First-principles data

When Hf2CuGe (010) [P21/m] (slab thickness = 7.5 Å) is calculated with r2SCAN+D3(BJ)-ATM, the work function is 3.66 eV. When Sc2SbBi (010) [Pbcm] (slab thickness = 7.2 Å) is calculated with DFT-HSE06, the work function is 4.60 eV.